DFT results

With PBEsol, we obtain for Ir4In2EuGe4 [I-42m, No. 121] an energy of formation of -0.5 eV per atom.
Calculations on Pb2CdSSe2 [Imm2] with PET-OMat-S (machine-learned potential) yield an energy of formation of -0.5 eV per atom.
Calculations on AlCoGe [P4/nmm, No. 129] with SOGGA (remark: doubtful: it includes the strain energy of another functional's geometry) yield an energy of formation of -0.4 eV per atom.
With PBEsol, we obtain for YNiAu [P21/c] an energy of formation of -0.6 eV per atom.
Calculations on HfTa5Ag2 [P-4m2] with PET-OMAD-S (machine-learned potential) yield an energy of formation of 0.2 eV per atom.
With LDA, we obtain for ilmenite-type zinc metagermanate [R-3, No. 148] (remark: doubtful: it includes the strain energy of another functional's geometry) an energy of formation of -1.9 eV per atom.
Calculations on Tl3Ag2NaS6 [C2/m, No. 12] with PBEsol+D3(BJ) (remark: doubtful: it includes the strain energy of another functional's geometry) yield an energy of formation of -0.4 eV per atom.
With SevenNet-0 (machine-learned potential), we obtain for Y6N5F [C2/m, No. 12] an energy of formation of -1.9 eV per atom.
With HSE06, we obtain for FeTi3 [Pm-3n, No. 223] (remark: doubtful: the cell's symmetry or starting geometry may have kept it from a lower structure) an energy of formation of 0.4 eV per atom.
Calculations on TlKTe2 [I4/mcm, No. 140] with vdW-DF-cx yield an energy of formation of -0.6 eV per atom.
Calculations on Ir5VNb4 [P4/mmm, No. 123] with r²SCAN-L (remark: doubtful: it includes the strain energy of another functional's geometry) yield an energy of formation of -0.5 eV per atom.
With HSE06, we obtain for Ir2SrAs2 [I4/mmm, No. 139] (remark: doubtful: it includes the strain energy of another functional's geometry) an energy of formation of -0.7 eV per atom.
With PET-MAD-S 1.6 (machine-learned potential), we obtain for Cs2PbSbH [P21/m] an energy of formation of -0.4 eV per atom.
With MACE-MPA-0 (machine-learned potential), we obtain for Ga3NAsSb [Imm2, No. 44] (remark: doubtful: it relaxed to a cell whose proportions differ from the given one's by over 8%) an energy of formation of -0.1 eV per atom.
With r²SCAN+SOC, we obtain for Zn4CuIr3 [I4/mmm, No. 139] (remark: doubtful: it includes the strain energy of another functional's geometry) an energy of formation of -0.2 eV per atom.
Calculations on NaPdO6I [P312] with MACE-MPA-0 (machine-learned potential) yield an energy of formation of -0.8 eV per atom.
Calculations on V12As3P [Fm-3] with mBEEF (remark: doubtful: it includes the strain energy of another functional's geometry) yield an energy of formation of -0.6 eV per atom.
Calculations on Ni2SnS3 [P-3m1, No. 164] with LDA (remark: doubtful: it includes the strain energy of another functional's geometry) yield an energy of formation of -0.6 eV per atom.
With r2SCAN, we obtain for Pd4SrSi4 [I4/m, No. 87] an energy of formation of -0.7 eV per atom.
With rMS-RPBEl, we obtain for GaRu3Sc4 [R-3m, No. 166] (remark: doubtful: it includes the strain energy of another functional's geometry) an energy of formation of -0.6 eV per atom.
With MACE-MPA-0 (machine-learned potential), we obtain for RuBaO4 [I4_1/a, No. 88] (remark: not the ground state) an energy of formation of -1.8 eV per atom.
Calculations on Ni2Pt5Co2Fe [P2/m, No. 10] with PBEsol yield an energy of formation of -0.1 eV per atom.
Calculations on AuRa2O3 [Immm, No. 71] with HSE06 (remark: doubtful: it includes the strain energy of another functional's geometry) yield an energy of formation of -1.7 eV per atom.
Calculations on Al4SrBaS8 [C222, No. 21] with rSCAN (remark: doubtful: it includes the strain energy of another functional's geometry) yield an energy of formation of -1.7 eV per atom.